DFT results

hexagonal YNi$_{2}$Zn$_{3}$ (space group P6/mmm), neutral antisite yttrium on the nickel sublattice, simulation box of 36 atoms
functional: DFT-r2SCAN
avg. 1NN radial relaxation around the defect (+ outward, − inward): 0.233 Å
maximum displacement of a host atom from its unrelaxed position: 0.238 Å

MgHg2Te3 (space group Cc)
functional: HISS
theoretical smallest valence-to-conduction band gap at the same k-point: 1.316 eV
hole eff. mass (directional harmonic avg.): 0.213 m_0

FeCo3Ni2 (space group P3m1)
functional: DFT-PBEsol
lattice parameter a: 2.456 Å
lattice parameter c: 12.08 Å
mass per unit volume: 9.209 g/cm3
mean nearest-neighbour distance: 2.444 Å
shortest interatomic contact: 2.434 Å

CaFeCoC2 (space group I-4m2), B substituting for C, 25% B
functional: WC
electronic DOS in a window of about ±0.4 eV centered on the Fermi energy: 0.383 states/eV per atom

triclinic Ba$_{5}$Bi$_{2}$P (space group P$\bar{1}$)
functional: HSEsol
electronic DOS in a window of about ±0.4 eV centered on the Fermi energy: 0.495 states/eV per atom

monoclinic La$_{3}$Co$_{2}$Ni$_{4}$ (space group C2/m)
functional: GAM
electronic DOS in a window of about ±0.4 eV centered on the Fermi energy: 0.988 states/eV per atom

rhombohedral Sc$_{3}$S$_{2}$ (space group R$\bar{3}$m), neutral vacancy on the sulfur sublattice, Sc-rich limit, 35-atom supercell
functional: DFT-r2SCAN
formation energy: 0.25 eV

hexagonal IrAl$_{2}$(10$\bar{1}$0) surface (space group P$\bar{6}$2m), 6.1 Å thick layer
functional: TM
electron work function: 4.65 eV